Calculated properties

| Crystal | Case | Theory | Remark | Reaction barrier measured from the adsorbed initial state [eV] | ΔE_TS vs. isolated reactants [eV] | Backward activation energy E_a,b (adsorbed products as reference) [eV] |
|---|---|---|---|---|---|---|
| amorphous SiO2 with 4.1 OH per nm² | etch step (*O)SiF3 + MeOH(g) → *OH + SiF3(OCH3)(g) (MeOH breaking the last Si-O back bond; once the site has reacted with 2 HF), at the Si that starts bonded to F at 1.56, F at 1.57, F at 1.57 and O at 1.60 Å, whose 1.60 Å bond breaks, 1.45 nm² cell | RPBE//r2SCAN+rVV10 | r2SCAN+rVV10 missed its lab check on barriers; one patch of a glass that a learned potential made; one site of one small amorphous model; the surface is metastable, as it has a lower form | 1.08 | 1.07 | 1.15 |